{"formula": "Ba3Sr3GaBiO2", "sg": "P-4m2, No. 115", "xc": "DFT (PBE)", "electronic DOS in a window of about ±0.4 eV centered on the Fermi energy [states/eV per atom]": 0.334}
{"formula": "δ′-NbN", "case": "neutral v_N defect, 36-atom cell", "xc": "SCAN", "electronic DOS in a window of about ±0.4 eV centered on the Fermi energy [states/eV per atom]": 0.256}
{"formula": "Ir2PtPdSi4", "sg": "Pm, No. 6", "case": "In_Si defect (site 4 of 4), 12.5% In", "xc": "DFT (PBEsol)", "electronic DOS in a window of about ±0.4 eV centered on the Fermi energy [states/eV per atom]": 0.185}
{"formula": "NbAsP", "sg": "C2/m, No. 12", "xc": "optB88-vdW", "electronic DOS in a window of about ±0.4 eV centered on the Fermi energy [states/eV per atom]": 0.165}
{"formula": "CsAg4Se3", "sg": "P4/mmm, No. 123", "case": "Br_Se defect (4-fold site), 1 in 12", "xc": "r2SCAN meta-GGA", "electronic DOS in a window of about ±0.4 eV centered on the Fermi energy [states/eV per atom]": 0.340}
{"formula": "Bi2Se", "sg": "P-3m1", "case": "neutral Bi vacancy (site 2 of 4), 36-atom cell", "xc": "r2SCAN meta-GGA", "remark": "doubtful", "electronic DOS in a window of about ±0.4 eV centered on the Fermi energy [states/eV per atom]": 0.336}
{"formula": "BC2As", "sg": "Pmm2, No. 25", "case": "under +1% of biaxial strain in the (100) plane", "xc": "DFT (PBEsol)", "electronic DOS in a window of about ±0.4 eV centered on the Fermi energy [states/eV per atom]": 0.033}
{"formula": "Ca3Au3PSb2", "sg": "P-6, No. 174", "case": "S_Sb defect (next to 6 Au and 3 Ca), 25% S", "xc": "rev-vdW-DF2", "electronic DOS in a window of about ±0.4 eV centered on the Fermi energy [states/eV per atom]": 0.186}
{"formula": "W", "sg": "Im-3m, No. 229", "xc": "RPBE", "electronic DOS in a window of about ±0.4 eV centered on the Fermi energy [states/eV per atom]": 0.480}
{"formula": "B2NAs", "sg": "Pm, No. 6", "case": "neutral N_As defect (site 1 of 3), 24-atom cell", "xc": "r2SCAN+D3(BJ)", "electronic DOS in a window of about ±0.4 eV centered on the Fermi energy [states/eV per atom]": 0.147}
{"formula": "Zr2WTiSe8", "sg": "C2/m", "xc": "rev-vdW-DF2", "electronic DOS in a window of about ±0.4 eV centered on the Fermi energy [states/eV per atom]": 0.452}
{"formula": "RuIr3O8", "sg": "Cmmm, No. 65", "case": "neutral v_O defect (site 1 of 3), 24-atom cell", "xc": "DFT (PBE)", "electronic DOS in a window of about ±0.4 eV centered on the Fermi energy [states/eV per atom]": 0.494}
{"formula": "Ni3Sn-type ZrNi3", "xc": "r2SCAN+rVV10", "electronic DOS in a window of about ±0.4 eV centered on the Fermi energy [states/eV per atom]": 0.337}
{"formula": "CoNiSi4", "sg": "P4/mmm, No. 123", "xc": "TPSS", "electronic DOS in a window of about ±0.4 eV centered on the Fermi energy [states/eV per atom]": 0.188}
{"formula": "CoNiGe2", "sg": "Pmn21, No. 31", "xc": "DFT (PBE)", "electronic DOS in a window of about ±0.4 eV centered on the Fermi energy [states/eV per atom]": 0.451}
{"formula": "Co5Cu", "sg": "P-62m, No. 189", "case": "Ni_Cu defect, 25% Ni", "xc": "WC", "electronic DOS in a window of about ±0.4 eV centered on the Fermi energy [states/eV per atom]": 0.878, "spin polarization near E_F [%]": -55.22, "M_tot per cell [μ_B]": 32.42, "maximum local spin moment [μ_B]": 1.596}
{"formula": "BaZrAg2Sb4", "sg": "P4mm", "case": "Sc substituting for Zr, 1 in 4", "xc": "DFT-LDA", "remark": "doubtful", "electronic DOS in a window of about ±0.4 eV centered on the Fermi energy [states/eV per atom]": 0.396}
{"formula": "HfMoN2", "sg": "P-6m2, No. 187", "xc": "revTPSS", "electronic DOS in a window of about ±0.4 eV centered on the Fermi energy [states/eV per atom]": 0.286}
{"formula": "GaAlPN", "sg": "Pmm2", "case": "neutral Al interstitial, 32-atom cell", "xc": "RPBE", "electronic DOS in a window of about ±0.4 eV centered on the Fermi energy [states/eV per atom]": 0.110}
{"formula": "ScCo3B2", "sg": "P6/mmm", "case": "C substituting for B, 16.7% C", "xc": "DFT (PBE)", "electronic DOS in a window of about ±0.4 eV centered on the Fermi energy [states/eV per atom]": 0.538}
{"formula": "Au2PbP2", "sg": "Cmcm, No. 63", "case": "neutral v_P defect, 30-atom cell", "xc": "PBE+D3(BJ)", "electronic DOS in a window of about ±0.4 eV centered on the Fermi energy [states/eV per atom]": 0.298}
{"formula": "PtZnGa2Al2", "sg": "R3m, No. 160", "case": "Cd_Al defect (4-fold site), 25% Cd", "xc": "r2SCAN meta-GGA", "electronic DOS in a window of about ±0.4 eV centered on the Fermi energy [states/eV per atom]": 0.322}
{"formula": "TaNbN2", "sg": "P3m1, No. 156", "case": "Mo_Ta defect (site 3 of 3), 16.7% Mo", "xc": "r2SCAN meta-GGA", "electronic DOS in a window of about ±0.4 eV centered on the Fermi energy [states/eV per atom]": 0.226}
{"formula": "rock-salt TiC", "sg": "Fm-3m", "xc": "r2SCAN meta-GGA", "electronic DOS in a window of about ±0.4 eV centered on the Fermi energy [states/eV per atom]": 0.136, "Voigt–Reuss–Hill shear modulus [GPa]": 193.5, "VRH Young's modulus [GPa]": 466.3, "elastic stiffness constant C11 [GPa]": 526.9, "elastic stiffness constant C12 [GPa]": 131.7, "elastic stiffness constant C44 [GPa]": 190.8, "experiment": "shear modulus = 186 GPa (single crystal, 298 K, carbon-deficient, C/Ti 0.91), Young's modulus = 462 GPa (5% porosity), C11 = 500 GPa (cubic, single crystal, 298 K), C12 = 110 GPa (single crystal), C44 = 175 GPa (cubic, single crystal, 298 K)"}